Computed values

compound & method & remark & hopping rate per path in the easiest direction at 25 °C [s⁻¹] & hopping rate per path in the easiest direction at 100 °C [s⁻¹] & hopping rate per path in the easiest direction at 250 °C [s⁻¹] & hopping rate per path in the easiest direction at 400 °C [s⁻¹] \\
\hline
single F atom adsorbed on Hf(0001) & transition-state theory on RPBE with PBEsol's prefactor & the same calculation in r2SCAN+rVV10 missed its lab check on barriers; the program warned about an electronic state; the slab's magnetism may be an artefact & 6e+06 & 9.1e+07 & 2.1e+09 & 1.2e+10 \\
a single Al adatom on Ag(111) under 1.5% of biaxial compression & transition-state theory on r2SCAN+rVV10 & not checked against measurements; only a scale, as the barrier is under 3 kT & 2.2e+11 & 3.6e+11 & 6.2e+11 & 8.4e+11 \\
a single Al adatom on monolayer 1T-PtSe2 & transition-state theory on HSE06//r2SCAN+rVV10 with r2SCAN+rVV10's prefactor & the same calculation in r2SCAN+rVV10 missed its lab check on barriers; the program warned about an electronic state; may depend on the cell and k-mesh & 9e+08 & 5.2e+09 & 3.9e+10 & 1.2e+11 \\
isolated Fe atom on TiN(111) precovered with 1 ML of NH at the next-layer N positions & transition-state theory on RPBE & the same calculation in r2SCAN+rVV10 missed its lab check on barriers; an idealized termination; the prefactor is assumed, and may be tenfold off & 6.2e-06 & 0.032 & 600 & 150000 \\
single Ge atom adsorbed on Cu(110) & transition-state theory on PBEsol with r2SCAN+rVV10's prefactor & the same calculation in r2SCAN+rVV10 missed its lab check on barriers & 1.7e+07 & 1.8e+08 & 2.8e+09 & 1.3e+10 \\
isolated Rh adatom on single-layer MoSe₂ & transition-state theory on HSE06//r2SCAN+rVV10 with r2SCAN+rVV10's prefactor & the same calculation in r2SCAN+rVV10 missed its lab check on barriers & 63 & 11000 & 4e+06 & 1e+08 \\
a single Si adatom on bare MgO(100) & transition-state theory on r2SCAN+rVV10 & this method missed its lab check on barriers; assumes that the spin changes freely along the path & 4.4e-06 & 0.016 & 170 & 31000 \\
lone zirconium adatom on otherwise adsorbate-free β-Mo₂N(001) & transition-state theory on rev-vdW-DF2 & the same calculation in r2SCAN+rVV10 missed its lab check on barriers & 29 & 4200 & 1.2e+06 & 2.9e+07 \\